* TmTaOs2 (P4/mmm): r²SCAN, for the best-conducting or the mean polarisation (remark: above a zero of ε1 at 0.75 eV that is too damped to count) energy ħω_pl of the lowest plasma resonance (highest-conductivity or mean polarisation) 15.59 eV
* Sr5Sn3 (P63/mcm), wavelength: 633, thickness: 10: r²SCAN, for the best-conducting or the mean polarisation (remark: above a zero of ε1 at 0.19 eV that is too damped to count) energy ħω_pl of the lowest plasma resonance (highest-conductivity or mean polarisation) 10.25 eV
* BiSc6Se5 (C2/m): r²SCAN, for the best-conducting or the mean polarisation (remark: above a zero of ε1 at 1.84 eV that is too damped to count) energy ħω_pl of the lowest plasma resonance (highest-conductivity or mean polarisation) 18.19 eV
* Pd3Se2 (R32): r²SCAN, for the best-conducting or the mean polarisation (remark: above a zero of ε1 at 0.47 eV that is too damped to count) energy ħω_pl of the lowest plasma resonance (highest-conductivity or mean polarisation) 15.00 eV